Formula  Symmetry  System  Method  Remark  Result
CsCrO2  Fd-3m  -  DFT (LDA)  doubtful: it includes the strain energy of another functional's geometry  ΔEf -1.79 eV per atom
RbKC2O2  Cmcm  -3% uniaxial strain along [010]  DD-r²SCANH  -  calculated smallest valence-to-conduction band gap at the same k-point 5.233 eV